With a mean-field microkinetic model on optB88-vdW//rev-vdW-DF2 (worse than guessing on published processes), we obtain for thermal ALD of Ru on Ru(0001) from Ru(cymene)(chd), then O2, then CH3OH (doses: 10 Pa for 2 s then 100 Pa for 10 s then 100 Pa for 10 s, with 5 s purges, chd: 1,3-cyclohexadiene, cymene: p-cymene) (remark: this model missed its lab check; the model has no sink for the precursor's carbon, so any that stays limits growth; self-limited growth) a net Ru atom uptake per ALD cycle at 200 °C of 1.4 atoms/nm², a net Ru atom uptake per ALD cycle at 300 °C of 1.4 atoms/nm² and a net Ru atom uptake per ALD cycle at 400 °C of 0.81 atoms/nm².